First-principles data

Formula  Case  Functional  Largest C-Mo-P angle [degrees]
gaseous Mo(CO)3(PMe3)⁺  doublet, cation of: tricarbonyl(trimethylphosphine)molybdenum  ωB97X-D3(BJ)  89
gaseous Mo(CO)5(PMe3)  name: pentacarbonyl(trimethylphosphine)molybdenum  ωB97X-D3(BJ)  178